Simulation summary

## amorphous InGaZnO4, O atom (bonded to 2 In and 2 Ga; 3.71 Å from the defect) at an O vacancy holding two H (charge +2; as one H on metal and a hydroxyl; the missing O was bonded to 3 In and 1 Zn; nearest metals In at 1.8 Å, Zn at 2.0 Å, In at 2.4 Å, In at 2.6 Å and Ga at 3.5 Å)
r2SCAN results
remark: such values missed their lab check; a learned potential made the glass; includes a lasting rearrangement of the glass
¹⁷O quadrupole coupling C_Q (eQV_zz/h): -1.96 MHz
EFG asymmetry parameter η: 0.87